formula  symmetry  method  electronic DOS in a window of about ±0.2 eV centered on the Fermi energy [states/eV per atom]  average band velocity magnitude at E_F [10⁵ m/s]
PdNiSi2  P4mm, no. 99  PBE  0.275  6.483